Calculations on IrPt3Te8 [C2/m, monoclinic] with r2SCAN+rVV10 yield a NN Ir–Te separation of 2.66 Å and a NN Pt–Te separation of 2.68 Å. Calculations on Cs2MnSn3O8 [R3m] with r2SCAN+U yield an electric field gradient (EFG) Vzz at manganese nuclei of 5.54 ×10²¹ V/m², a (Vxx − Vyy)/Vzz at the Mn site of 0.00, an abs(CQ) for Mn of 44.2 MHz, a frequency of the uppermost Mn NQR line of 13.3 MHz, an electric field gradient (EFG) Vzz at tin nuclei of 12.4 ×10²¹ V/m² and a (Vxx − Vyy)/Vzz at the Sn site of 0.01. Calculations on K2Mn3Br2Cl6 [R-3m] with r2SCAN+U+rVV10 yield an in-plane (ab) hole effective mass of 1.6 m_e. With r2SCAN+U, we obtain for Mn2O3(OH) [Pmc21] a cell volume per atom of 9.3 A^3/atom.